We ran ωB97M-V//r2SCAN+rVV10 on TiI4 adsorbed on α-quartz SiO2(0001) with 9.7 geminal silanols per nm² (coverage 0.70 per nm², intact) (remark: the same calculation in r2SCAN+rVV10 missed its lab check) and found that its adsorption energy (negative if bound) is -0.77 eV.
We ran harmonic transition-state theory on optB88-vdW//rev-vdW-DF2 on the reaction BH3* → BH2* + H* on Mo(110) precovered with 8.9 Cl per nm² (1.12 nm² cell) (remark: the same calculation in rev-vdW-DF2 missed its lab check on clean surfaces' barriers; any barrier to entering the layer is left out) and found that its base-10 logarithm of the reaction probability per incident gas molecule at 300 °C, if not blocked by the layer is 0.0.
When the reaction Ti(N(CH3)2)2Cl2(g) + 13 AlH(CH3)2(g) → Al3Ti(s) + 2 Al(N(CH3)2)(CH3)2(g) + 6 Al(CH3)3(g) + 2 Al(CH3)2Cl(g) + 13/2 H2(g) is calculated with ωB97M-V with measured sublimation enthalpies and rev-vdW-DF2's formation energy of the solid (remark: this method missed its lab check), the 298 K reaction enthalpy is -7.46 eV.
We ran r²SCAN on substitutional Cl on the Si site at the Si-terminated CoSi2(111)/Ru(0001) coincidence interface (in place of silicon at 2.5 Å from the interface, solute coverage of one atom per 0.86 nm², 7 surface cells matched to 13, twisted by 5.2°, ruthenium under 2% and 2% strain) (remark: not checked against measurements; an idealized interface, with no sites tried inside the Ru) and found that its segregation energy relative to a substitutional site in bulk CoSi2 (negative = favorable segregation) is -0.19 eV.
We ran HSE06 on r2SCAN geometries on an In atom (neighbours O at 2.09, 2.11, 2.16, 2.20 and 2.25 Å; nearest metal In at 3.20 Å; 3.62 Å from the defect) at an O vacancy holding one H (charge 0; as H on metal; the missing O was bonded to 3 In; nearest metals In at 2.0 Å, In at 2.0 Å, In at 2.7 Å, In at 3.4 Å and In at 3.5 Å) in amorphous oxide of In and Zn in the atomic ratio 2:1 (remark: not checked against measurements; a learned potential made the glass; it may ionize in a larger cell; this method's Ga and In couplings were 30 to 70% too small in two measured radicals; the isotropic part lacks core polarization; this form is never the stable one in HSE06) and found that its Fermi contact term for ¹¹⁵In is 52.3 MHz, its A_min(¹¹⁵In) (hyperfine principal value of smallest magnitude) is 50.5 MHz, its intermediate-magnitude principal value of the ¹¹⁵In hyperfine tensor is 50.8 MHz and its A_max(¹¹⁵In) (hyperfine principal value of largest magnitude) is 55.7 MHz.
When V_O near the m-HfO2(001)/a-SiO2 interface (6.0 Å into the amorphous SiO2 from interface 1, total charge 0, reaction: Si-Si + a free H atom → Si• + H-Si, or a bridge of H) is calculated with r²SCAN (remark: one path at one site in one model; only H's modes are counted; not checked against measurements), the ZPE(TS) − ZPE(initial state), H isotope is 0.010 eV, the zero-point correction to the forward migration or reaction barrier for ²H is 0.007 eV, the zero-point correction to the reverse barrier with hydrogen is -0.194 eV, the zero-point shift of the backward barrier, ²H is -0.137 eV, the zero-point energy contribution to ΔE of reaction, with hydrogen is 0.204 eV and the ZPE(final state) − ZPE(initial state), D isotope is 0.144 eV.
When the gas-phase dissociative ionization e⁻ + CuCp(PF3) → CuCp + PF3⁺ + 2 e⁻ is calculated with ωB97M-V//ωB97X-D3(BJ) (remark: not checked against measurements), the thermodynamic threshold energy at 0 K is 13.12 eV.
When *CCH2CH2C + *O → *CCH2CHC + *OH on Ru(0001) is calculated with rev-vdW-DF2 (remark: not checked against measurements), the reaction energy at infinite separation of the adsorbed species is 0.52 eV.
When an Y_Hf + V_O complex at the (110)-plane 180° domain wall in Pca2₁ orthorhombic HfO2 (with the tetragonal pattern reversed and the polar layers in register, charge +1, defect at (0, 0, 0) and (0.25, -0.25, 0.25) of the non-polar parent's cell, 3-fold O site, one defect per 73 Å² of wall, wall moving with oxygen crossing the cation plane) is calculated with HSE06 on r2SCAN+rVV10 geometries (remark: not checked against measurements; depends on the cell's width), the activation energy for motion of an equal area of pristine domain wall is 0.308 eV.
When the reaction O-H* + Hf(NMe2)4 → O-Hf(NMe2)3* + HNMe2 (Hf(NMe2)4 = tetrakis(dimethylamido)hafnium) at a full inhibitor layer of butanal (bound by butanal + H* → C4H9O*; 3.0 per nm²), less one molecule per cell, on hydroxylated m-ZrO2(-111) surface (4.5 bridging OH/nm²) (surface cell area 1.33 nm²) is calculated with HSE06-D3(BJ)//r2SCAN+rVV10 (remark: not checked against measurements), the ΔE, separated reactants → adsorbed products is -2.15 eV.
When the aqueous conversion of [Zn(C2H6O7P2)(H2O)4] (octahedral, singlet, ligand bound by 2 phosphoryl O, protonated at alcohol O and phosphoryl O ×2) to [Zn(C2H6O7P2)(H2O)4] (trigonal bipyramidal, singlet, ligand bound by 1 phosphoryl O, protonated at alcohol O and phosphoryl O ×2) (ligand, in any protonation state: 1-hydroxyethane-1,1-diphosphonate) is calculated with LC-ωPBE-D3(BJ)/SMD//B3LYP-D4 with no outer waters (remark: not checked against measurements), the ΔG° at 25 °C is 2.9 kJ/mol.
We ran ωB97X-D3(BJ) on the vapor-phase ligand metathesis of TaF5 with Al(CH3)3 giving Ta(CH3)F4 and Al(CH3)2F and found that its newly formed Ta–C bond distance in product 1 is 2.12 Å, its Mayer bond order of the new Ta-C bond in the first product is 1.10, its Hirshfeld charge q(Ta) in the first product is 0.94 e, its newly formed Al–F bond distance in product 2 is 1.67 Å, its Al-F Mayer BO (bond formed, product 2) is 1.06 and its partial atomic charge of aluminum in the second product (Hirshfeld method) is 0.65 e.